1. hydroxylated monoclinic ZrO2(-111) surface (4.5 bridging OH/nm²), surface Zr atom (bonded to H and 6 O; 1.2 Å below the adsorbate-free surface's top heavy atom) beside intact adsorbed Si2H6, surface coverage 0.75 nm⁻²: PBEsol ΔSCF on r²SCAN+rVV10 geometries (remark: its lab check passed, but had no case like this; its calibration, in a metal, may not carry over; a bond of the surface opens; less sure for a transition metal in a compound) EB(Zr 3d5/2) (adsorbate-free surface E_vac = 0, calibrated to one experimental line) 185.80 eV